[DD-PBE0 on HSE06 geometries] 4H-carborundum, pair made of oxygen at an interstitial site and boron on the silicon site, 4H polytype, charge 0, spin 1/2, on the hexagonal site of Si, about C1 symmetry, nucleus: C with 4 Si at 1.87 to 1.89 Å, 2.83 Å from the atom with the most spin, mean of 2 alike: ¹³C isotropic hyperfine parameter a_iso = 25.0 MHz, dipolar part of the ¹³C hyperfine interaction, (A∥ − A_iso)/2 = 4.63 MHz, spin density integrated over the atom's Voronoi cell = 0.044 electrons
[r2SCAN with HSE06 band edges] GeSi3 (space group P-4m2, tetragonal), beryllium on the germanium site, chemically ordered alloy, elemental reservoirs (Δμi = 0 for all species) (remark: not checked against measurements): formation energy ΔEf with the Fermi level at the center of the bandgap = 1.88 eV, most stable charge state with the Fermi level at midgap = -2 e
[ωB97M-V//ωB97X-D3(BJ)] gas-phase dissociative electron attachment e⁻ + TiCpMe → TiMe + Cp⁻ (remark: not checked against measurements): thermochemical reaction threshold ΔE(0 K) = 2.54 eV
[ωB97M-V//ωB97X-D3(BJ)] gaseous MgH(NMe2), name: (dimethylamido)hydridomagnesium: Mg(3s) character of the attached electron's orbital at the anion's equilibrium geometry = 41 %, H(1s) character of the attached electron's orbital at the anion's equilibrium geometry = 14 %, proportion of the added electron's orbital lying outside the occupied shells of the free atoms at the optimized anion geometry = 41 %, root-mean-square radius of the excess electron's orbital at the optimized anion geometry = 2.7 Å
[r²SCAN] phosphorus on the Al sublattice at the Σ3 (112)[1-10] symmetric tilt grain boundary in RuAl with the CsCl structure, 1.15 at/nm² of solute (remark: the solute's site lies off the boundary plane): shortest P–Ru interatomic distance = 2.37 Å, shortest P–Al interatomic distance = 2.76 Å, Bader partial charge on the P solute = -0.39 e, grain boundary expansion relative to the clean boundary, measured along the boundary normal = -0.01 Å
[GGA-PBEsol] nonpolar orthorhombic Pbcn polymorph of Hf0.75Zr0.25O2, fully relaxed Hf24Zr8O64 supercell, one special quasi-random structure (remark: not checked against measurements): E − E_Pca2_1 = 74.2 meV per formula unit
[LAK on r2SCAN geometries] InGaZnO4 in a low-density amorphous state at 4.75 g/cm³, O atom (bonded to 2 In, 1 Ga and 1 Zn; 2.34 Å from the defect) at an O vacancy (charge +2; the missing O was bonded to 3 In; nearest metals In at 2.3 Å, In at 2.5 Å, In at 2.7 Å, Ga at 3.2 Å and Ga at 3.6 Å) (remark: such values missed their lab check; a learned potential made the glass): ¹⁷O NMR quadrupolar coupling parameter C_Q = 1.94 MHz
[r2SCAN+rVV10 on rescaled PBEsol geometries] Cu (space group Fm-3m), step along [011] on the (100) surface, unreconstructed, one layer high (remark: this method missed its lab check): step formation energy β per unit length extrapolated to infinite terrace width from 3.8–13.9 Å wide terraces = 69.1 meV/Å
[HSE] cubic zinc monoselenide, nickel at an interstitial site (remark: a lower state may be missing; a further charge may be stable; a charge may not be stable; this method missed its lab check): highest stable charge state = 2 e
[optB88-vdW//rev-vdW-DF2] Ir(211) slab with adsorbed atomic P (remark: the same calculation in rev-vdW-DF2 missed its lab check): reaction energy of formation from gaseous PH3 and gaseous H2 = -2.61 eV
[r2SCAN ΔSCF on r2SCAN+rVV10 geometries] (2×2)-O/Ru(0001) (0.25 ML, hcp hollow), C atom (bonded to 3 H and Al; one of 2 alike) of intact adsorbed AlMe2(OiPr), θ = 0.99 nm⁻² (remark: its lab check passed, but had no case like this): C 1s BE (vs. EF, one-point calibration to experiment) = 282.71 eV
[r2SCAN with semicore states] amorphous In-Ga oxide (In:Ga = 1:1), O atom (bonded to 2 In and 1 Ga at 1.82 to 2.22 Å), defect-free, quenched sample 2 (remark: such values missed their lab check; a learned potential made the glass): ¹⁷O NMR quadrupolar coupling parameter C_Q = 4.89 MHz
[r2SCAN+rVV10] SiH2(NEt2)2 adsorbed on bare AlN(10-10), coverage 0.59 per nm², intact (remark: partly dissociated, with a bond stretched by over 18%): shortest bond from adsorbate N to surface Al = 1.91 Å, shortest bond from adsorbate Si to surface N = 1.75 Å, largest change in Si–N bond distance upon adsorption = 0.436 Å, largest change in C–N bond distance upon adsorption = 0.051 Å, largest change in C–H bond distance upon adsorption = 0.015 Å
[transition-state theory on rev-vdW-DF2//r2SCAN+rVV10] α-cristobalite SiO2(101) with 4.9 single silanols per nm², reaction O-AlMe2* + N2O → O-AlMe(OMe)* + N2 (oxidant's insertion; following O-H* + AlMe3 → O-AlMe2* + CH4; the grafted Al is bonded to one O and one OH of the surface), 1.63 nm² cell (remark: not checked against measurements): log10 of the rate coefficient in s⁻¹ for crossing the barrier out of the adsorbed state at 300 °C = 0.0, log10 of the rate coefficient in s⁻¹ for crossing the barrier out of the adsorbed state at 400 °C = 2.0
[rev-vdW-DF2] Ag in place of one Rh atom 2.2 Å below the stepped Rh(211) surface: Ag z-coordinate relative to the top atoms of the clean slab (positive towards vacuum) = -2.26 Å, off-site displacement of Ag = 0.03 Å, minimum Ag–Rh interatomic distance = 2.67 Å, atoms-in-molecules (AIM) charge of silver = 0.05 e, maximum relaxation distance of any host atom = 0.06 Å
[r2SCAN ΔSCF] c-diindium trioxide, pair made of hydrogen at an interstitial site and gallium on the indium site, charge +1, on the In site with 6 O at 2.13 to 2.23 Å, atom: In with 6 O at 2.16 to 2.21 Å, 2.3 Å from the defect (remark: such values missed their lab check, which had only other elements): In 3d XPS chemical shift vs. the equivalent site in the defect-free crystal = 0.57 eV, In 3d XPS chemical shift vs. the mean of all indium sites in the defect-free crystal = 0.58 eV, In 3d initial-state CLS vs. the equivalent site in defect-free bulk = 0.57 eV, final-state contribution to the In 3d core-level shift relative to the same site in the perfect crystal = 0.00 eV
[transition-state theory on rev-vdW-DF2//r2SCAN+rVV10] amorphous Ta2O5 with 4.7 OH/nm², MoOF4 adsorbed, 1.27 nm² supercell, gas pressure 10 Pa (remark: not checked against measurements; includes a surface proton's move; one patch of a glass that a learned potential made; the slab has a lower form): base-10 logarithm of the equilibrium fractional coverage of the intact adsorbate at 250 °C, without reactions = -0.3
[r2SCAN on HSE06 geometries] baddeleyite (zirconium(IV) oxide), zirconium monovacancy, charge -3, spin 1/2, about C1 symmetry, nucleus: Zr with 7 O at 1.92 to 2.32 Å, 2.12 Å from the atom with the most spin (remark: this charge is never the stable one; the isotropic part lacks core polarization; in a test radical the isotropic part was over 25% off the all-electron value): axial hyperfine parameter b of ⁹¹Zr (defined by A∥ = a + 2b) = -1.47 MHz
[r2SCAN+rVV10] amorphous HfO2 with 6.7 OH/nm², reaction BuNH2 → C4H10N* + H* (by N-H scission; BuNH2 = butylamine), 1.19 nm² surface unit cell (remark: this method missed its lab check on barriers; a lower path may exist; one patch of a glass that a learned potential made): activation energy Ea referenced to the adsorbed state = 1.26 eV, apparent barrier (transition state vs. separated reactants) = -0.25 eV
[DD-RSH-CAM] sinoite (disilicon dinitride oxide), carbon on the silicon site (remark: this charge state isn't settled): shortest C–O bond length, q = +2 = 1.32 Å, C dopant offset from the lattice site at q = +2 = 0.51 Å, shortest C–N bond length, q = +1 = 1.37 Å, C dopant offset from the lattice site at q = +1 = 0.71 Å, shortest C–O bond length, q = 0 = 1.43 Å, C dopant offset from the lattice site at q = 0 = 0.09 Å
[r2SCAN+rVV10] wurtzite ZnO alloyed with Mg at 66.7% of the cation sites, (0001) epitaxial film, -3% biaxial strain, alloy modeled by one Mg32Zn16O48 SQS (remark: this method missed its lab check): ε∞ (E ⊥ c) = 3.17, ion-clamped dielectric constant parallel to c = 3.26
[r²SCAN] amorphous oxide with a metal composition of In:Ga:Zn = 1:3:6, O atom (bonded to 1 Ga and 2 Zn; 2.64 Å from the defect) at interstitial H (charge +1; as a hydroxyl; nearest metals Zn at 2.4 Å, Zn at 2.5 Å, Zn at 2.7 Å, Ga at 2.9 Å and In at 2.9 Å) (remark: such values missed their lab check; a learned potential made the glass; the sign means little, as η is near 1): ¹⁷O NMR quadrupolar coupling parameter C_Q = 2.95 MHz, quadrupolar asymmetry = 0.92
[r2SCAN+rVV10] shorted metal/GaN/metal structure ((0001)-oriented wurtzite film, Ru(0001) electrodes), 8 cation planes thick, hcp Ru strained to fit the film, abrupt single-domain model (remark: the same calculation in HSE06 missed its lab check; in GaN, electron barriers came out too high and hole barriers too low): n-type Schottky barrier with polarisation pointing away from the interface = 0.98 eV, EC − EF at the interface that the polarisation points towards = 1.54 eV, Schottky barrier for holes ΦBp (P away from the contact) = 1.32 eV, Schottky barrier for holes ΦBp (P toward the contact) = 0.76 eV
[optB88-vdW//r2SCAN+rVV10] amorphous Al2O3 with 7.2 OH/nm², reaction O-H* + MoO2Cl2 → O-MoO2Cl* + HCl at a full inhibitor layer of butylphosphonic acid (bound by BuPO3H2 + OH* → PC4H10O3* + H2O; 5.4 per nm²), 1.11 nm² surface unit cell (remark: not checked against measurements; from a constrained structure, not a true saddle; one patch of a glass that a learned potential made; the reference layer relaxed to a lower form; the slab has a lower form): apparent barrier (transition state vs. separated reactants) = 5.34 eV, activation energy Ea referenced to the adsorbed state = 5.90 eV